Computed values

With HSE06, we obtain for Ir on Zn's site in wurtzite ZnO (P63mc) (charge 0, spin 3/2, about C3v symmetry, nucleus: Ir with 4 O at 2.13 to 2.15 Å, part of the defect and with the most spin) (remark: transition-metal guests' couplings missed their lab check; the orbital term is left out, and may be large; the isotropic part lacks core polarization; in a test radical the isotropic part was over 25% off the all-electron value) an axial ¹⁹³Ir hyperfine coupling b (A∥ = a + 2b) of 0.92 MHz.